Simulation summary

With HSE06 on r2SCAN geometries, we obtain for an In atom (bonded to 5 O; to 6 O without the defect; 2.80 Å from the defect) at interstitial H (charge -1; as a hydroxyl; nearest metals Zn at 2.5 Å, Zn at 2.7 Å, In at 2.8 Å, In at 2.8 Å and In at 3.0 Å) in amorphous In-Zn oxide (In:Zn = 1:1) (remark: such values missed their lab check, which had only other elements; a learned potential made the glass; it may ionize in a larger cell; metals trap two of the electrons, and in HSE06 such forms are almost never as stable as charge +1) a ¹¹⁵In nuclear quadrupole coupling constant (C_Q) of 223 MHz. Calculations on the ligand transfer F* + SiCl3(CH3) → Cl* + SiFCl2(CH3), which hands Cl to a top Hf atom (originally bonded to 5 F and 1 O) on amorphous HfO2 surface with an F coverage of 6.7 nm⁻² (1.19 nm² supercell) with r2SCAN+rVV10 (remark: one patch of a glass that a learned potential made; the surface is metastable, as it has a lower form) yield a transition-state Bader charge of the reacting Hf atom of 2.79 e, a transition-state Bader charge of the reacting F atom of -0.84 e, a transition-state Bader charge of the reacting Si atom of 2.99 e and a transition-state Bader charge of the reacting Cl atom of -0.70 e. With HSE06 on r2SCAN geometries, we obtain for an O atom (bonded to 3 In and 1 Zn; 2.64 Å from the defect) at an O vacancy holding one H (charge +1; as H on metal; the missing O was bonded to 3 In and 1 Zn; nearest metals In at 2.1 Å, In at 2.2 Å, Zn at 2.2 Å, In at 2.4 Å and Ga at 2.9 Å) in a-In–Ga–Zn–O with cation ratio In:Ga:Zn = 3:1:1 (remark: such values missed their lab check; a learned potential made the glass) a ¹⁷O C_Q of 2.49 MHz. Calculations on Mo(CO)6 on bare wurtzite-structured ZnO(10-10) (intact molecule, surface coverage 0.75 nm^-2) with r2SCAN+rVV10 yield a shortest bond from adsorbate Mo to surface Zn of 2.85 Å, a shortest bond from adsorbate O to surface Zn of 2.05 Å, a shortest bond from adsorbate C to surface O of 1.37 Å, a largest change in Mo-C bond length on adsorption of 0.196 Å and a largest change in C-O bond length on adsorption of 0.100 Å. With r2SCAN ΔSCF on r2SCAN+rVV10 geometries, we obtain for a C atom (bonded to 2 H, O and C; C-O 1.41 Å, C-C 1.51 Å; one of 2 alike) of intact adsorbed Si(OEt)4 on clean β-Si3N4(0001) surface (adsorption density 0.67 nm⁻²) (remark: its lab check passed, but had no case like this; the surface is metastable, as it has a lower form; partly dissociated, with a bond stretched by over 18%) a C 1s core-level binding energy (CLBE, from the surface's pre-adsorption vacuum level, aligned to one measured peak) of 292.50 eV. With HSE06-D3(BJ)//r2SCAN+rVV10 with a ωB97M-V cluster correction, we obtain for the etch step (*Ge)2GeF2 + H2O(g) → (*Ge)GeF2(OH) + *GeH (H2O breaking the Ge-Ge back bond; once the site has reacted with 1 F2) on fluorine-passivated Ge(100)-2×1 surface with one fluorine atom on each dimer atom (cell area 1.28 nm²) (remark: not checked against measurements) an energy change on adsorption of the intact reactant (negative if bound) of -0.73 eV and an E(product) − E(separated reactants) of 0.08 eV. Calculations on the gas-phase ion-pair formation e⁻ + NbCl4(NEtMe) → NbCl3(NEtMe)⁺ + Cl⁻ + e⁻ with ωB97M-V//ωB97X-D3(BJ) (remark: not checked against measurements) yield a thermochemical threshold at 0 K of 6.40 eV. Calculations on an O atom (bonded to 3 Ga; 3.20 Å from the defect) at an O vacancy holding one H (charge +1; as H on metal; the missing O was bonded to 2 Ga and 1 Zn; nearest metals Ga at 1.8 Å, Zn at 2.1 Å, Ga at 2.7 Å, Ga at 3.6 Å and Ga at 3.6 Å) in a-GaZnO (Ga:Zn = 2:1) with DFT (r2SCAN) (remark: such values missed their lab check; a learned potential made the glass) yield a ¹⁷O C_Q of 5.14 MHz and a η (EFG) of 0.33. Calculations on the reaction TiI4(g) + 3 SiH3CH3(g) → TiSi2(s) + SiI4(g) + 3 H2(g) + 3 CH4(g) with ωB97M-V with measured sublimation enthalpies and rev-vdW-DF2's formation energy of the solid (remark: this method missed its lab check) yield a heat of reaction at 298 K (ΔH) of -1.96 eV. With PBE0-D4//rev-vdW-DF2, we obtain for solid Ta(C8H16N2)(C5Me5)(NHtBu) (C8H16N2 has SMILES C=C([N-]C(C)C)[N-]C(C)C) (crystalline molecular solid, P21/c symmetry, primitive-cell Z = 4) (remark: the same calculation in rev-vdW-DF2 missed its lab check on differences between like compounds) a static sublimation energy without vibrational contributions of 107.8 kJ/mol, an enthalpy of sublimation at 298 K, estimated as the static sublimation energy minus 2RT of 102.9 kJ/mol and a DFT-D4 dispersion term in the electronic sublimation energy of 125.5 kJ/mol. With LAK on r2SCAN+rVV10 geometries, we obtain for germanium-doped 2H-WS2 (P63/mmc) at a doping level of 7.7×10²⁰ atoms/cm³ (2.08% S-site substitution) (bulk van der Waals crystal, ordered neutral dopants, lattice fixed at undoped-host r2SCAN+rVV10 values, 3m site, without spin-orbit coupling) (remark: not checked against measurements; another form is close in energy, and other methods may prefer it) a host-core-aligned shift of the valence band maximum (VBM) with doping of 0.067 eV, a fraction of spectral weight preserved at the valence band edge of 92 %, an atom-projected weight of Ge at the valence band edge EV of 3.2 %, a spin splitting at the top of the valence band (E_minority − E_majority) of 0.080 eV, an EC(doped) − EC(undoped) with the host cores aligned of 0.013 eV and a fraction of spectral weight preserved at the conduction band edge of 98 %. With DFT (r2SCAN), we obtain for one additional C atom incorporated in an amorphous Ta4N5 matrix (single model, ground-state site, Ta neighbours (2.11, 2.18, 2.22, 2.24, 2.26 Å)) (remark: a most stable site has a host atom moved to another place, and a lower one may have been missed; a learned potential made the glass) a Bader charge on C of -1.83 e, an est. partial vol. of C of 6.3 Å^3 and a maximum atomic displacement in the host (occurring for N) of 2.41 Å.